Cr4Gd4O20Si [I4_1/amd], Cu_i defect | r2SCAN | relaxation volume of one Cu interstitial -1.8 Å^3 | Δμ_tot of the cell upon incorporation of a single Cu atom 1 μ_B
ordered Cs0.5Rb0.5BaHfTaO6 [Amm2] | HSE06 | theoretical band gap 3.26 eV
CNbTeZr2 [Cmcm] | PBEsol | net spin moment 0.00 μB/atom
AsClLa4O8Si2 [P2_1/m] | r²SCAN+rVV10 | E_f -3.32 eV/atom